Simulation summary

## RbCs₅Cl₆ [P3̄m1], neutral H interstitial, periodic cell with 36 atoms
DFT (LDA) results
net magnetic moment of the simulation cell (spin only): 1 μB
maximum spin magnetic moment on a single atom: 0.221 μB

## GeSe₂ (germanium diselenide) [I4̄2d], (110) facet, film 6.4 angstroms in thickness
HSE06@PBE results
theoretical minimum vertical band gap: 2.137 eV
lab value: bulk GeSe2 (P21/c): band gap 2.5 eV (crystalline)

## InGaZnO₄ (IGZO) [R3m], (112̄0) facet, film 8.3 angstroms in thickness
vdW-DF2 results
VBM depth below vacuum: 6.41 eV

## TlAuI₄ [P2₁/c], atomically thin sheet, number of layers: 2
DFT (LDA) results
CBM depth below vacuum: 5.61 eV

## AgLaO₂ [R3̄m], (112̄0) facet, film 5.7 angstroms in thickness
PBE+D3 results
remark: doubtful: it includes the strain energy of another functional's geometry
surface formation energy: 1.04 J m-2

## Nb₄Ta₂N₃ [C2/m]
DFT-PBE results
density of states within about 0.4 eV of the Fermi energy: 0.415 states/eV per atom
mixing enthalpy with respect to P3̄1m Nb₂N and P3̄1m Ta₂N: -4.317 meV/atom

## α-germanium monoselenide [Pnma]
DFT (LDA) results
remark: doubtful: it includes the strain energy of another functional's geometry
E_f: -0.24 eV/atom
lab value: formation enthalpy -50.3 kJ/mol (298.15 K)

## CdZnSeTe [P3m1], Sb substituting for Te (next to 3 Cd and 1 Zn), 25% Sb
PBE0 results
remark: doubtful
net magnetic moment of the simulation cell (spin only): 0.000 μB
maximum spin magnetic moment on a single atom: 0.000 μB

## polar orthorhombic hafnia [Pca2₁], (100) facet, film 7.8 angstroms in thickness
DFT (LDA) results
remark: doubtful: a label or description may not fit the structure that was computed
CBM depth below vacuum: 3.49 eV
lab value: HfO2 (phase not stated): electron affinity 2.5 eV

## rock-salt silver(I) chloride [Fm3̄m], neutral Ag vacancy, 32-atom simulation cell, Ag-rich chemical potentials
PET-OMat-S (machine-learned potential) results
formation energy E_f: 0.08 eV

## Nb₂CN [P3m1], neutral H interstitial, 36-atom cell, chemical potentials of the pure elements
DFT-r2SCAN results
formation energy E_f: -0.63 eV

## AlB4N3P2 [Cm]
DFT-PBEsol results
density of states within about 0.4 eV of the Fermi energy: 0.132 states/eV per atom

## wurtzite aluminum arsenide [P6₃mc], (101̄0) facet, film 10.4 angstroms in thickness
DFT-PBE results
VBM depth below vacuum: 5.34 eV
lab value: AlAs (F-43m): ionisation energy 6 eV

## antifluorite lithium sulphide [Fm3̄m]
DFT-HSE06 results
theoretical minimum vertical band gap: 5.318 eV

## BAs (boron arsenide) [Fmm2], atomically thin sheet, number of layers: 4
DFT-HSE06 results
theoretical bandgap: 0.65 eV
lab value: bulk BAs (zincblende, F-43m): band gap 1.82 eV

## α-quartz GeO2 [P3121], (0001) surface, 5.6 Å film
DFT-r2SCAN results
VBM depth below vacuum: 8.26 eV